Computed values

NpLiCsSe3 (space group Cmcm)
functional: r2SCAN+rVV10
magnetisation: 0.20 T

ZrRb7P4 (space group Pmn21)
functional: r2SCAN+rVV10
magnetisation: 0.028 T
spin polarisation at Fermi level: -100 %

CrRb2CsCl8 (space group P2/m)
functional: r2SCAN+U+rVV10
magnetisation: 0.007 T
spin polarisation at Fermi level: 1 %

PaGdBa2O6 (space group Fm-3m)
functional: r²SCAN
magnetisation: 0.47 T

RuCo5 (space group Cm)
functional: r²SCAN
magnetisation: 1.63 T
spin polarisation at Fermi level: -60 %

Ca4LiF10 (space group C2/m)
functional: r²SCAN
magnetisation: 0.061 T

CrTeBr (space group P3m1)
functional: r2SCAN+rVV10
magnetisation: 0.44 T

CrMnNi4Sn2 (space group R-3m)
functional: r²SCAN
magnetisation: 0.90 T
spin polarisation at Fermi level: -14 %

InCo4Ti (space group F-43m)
functional: r²SCAN
magnetisation: 0.92 T
spin polarisation at Fermi level: -33 %

Co6MoV (space group P4/mmm)
functional: r²SCAN
magnetisation: 0.36 T
spin polarisation at Fermi level: -80 %

GaAg3La4 (space group P4/mmm)
functional: r²SCAN
magnetisation: 0.015 T
spin polarisation at Fermi level: 11 %

V3KCs2F12 (space group P-1)
functional: r2SCAN+U
magnetisation: 0.23 T

Pu3AcK2O12 (space group C2/m)
functional: r2SCAN+U
magnetisation: 0.11 T

cubic Laves phase titanium diberyllide
functional: r²SCAN
magnetisation: 0.44 T
spin polarisation at Fermi level: 43 %

IrMn2Sr3O9 (space group P-3m1)
functional: r2SCAN+U
magnetisation: 0.32 T
spin polarisation at Fermi level: 100 %

C22H32CuF2N4O6 (space group P-1)
functional: r2SCAN+rVV10
magnetisation: 0.021 T

In4NbTi5 (space group P4/mmm)
functional: r²SCAN
magnetisation: 0.081 T
spin polarisation at Fermi level: 22 %

Sc2ZrFe9 (space group R-3m)
functional: r²SCAN
magnetisation: 1.25 T
spin polarisation at Fermi level: -35 %

Mn2Cs3Br8 (space group R-3m)
functional: r2SCAN+U+rVV10
magnetisation: 0.22 T
spin polarisation at Fermi level: 100 %

Fe2LaSr2O7 (space group I4/mmm)
functional: r2SCAN+U
magnetisation: 0.69 T
spin polarisation at Fermi level: 100 %

TcCs2P2 (space group Ibam)
functional: r2SCAN+rVV10
magnetisation: 0.015 T
spin polarisation at Fermi level: 29 %

FeCoCaF6 (space group P42nm)
functional: r2SCAN+U
magnetisation: 0.098 T

AlAg2La6 (space group Immm)
functional: r²SCAN
magnetisation: 0.013 T
spin polarisation at Fermi level: 2 %

PuLa3Rb4Se8 (space group R-3m)
functional: r2SCAN+rVV10
magnetisation: 0.11 T

PuMgCsTe3 (space group Cmcm)
functional: r2SCAN+rVV10
magnetisation: 0.25 T

C10H16Cu3N10Zn (space group P-1)
functional: r2SCAN+rVV10
magnetisation: 0.028 T

Pt2Ni3Fe (space group Fmmm)
functional: r²SCAN
magnetisation: 0.95 T
spin polarisation at Fermi level: -72 %

In3Ba9N2 (space group P-3m1)
functional: r²SCAN
magnetisation: 0.056 T
spin polarisation at Fermi level: -68 %

Pa6NCl15 (space group Im-3m)
functional: r2SCAN+rVV10
magnetisation: 0.081 T

Co2FeB (space group Pnma)
functional: r²SCAN
magnetisation: 1.70 T
spin polarisation at Fermi level: -55 %

UTl3Cl6 (space group P21/c)
functional: r2SCAN+U
magnetisation: 0.10 T

Np3CrNa3S8 (space group R-3m)
functional: r²SCAN
magnetisation: 0.46 T
spin polarisation at Fermi level: 100 %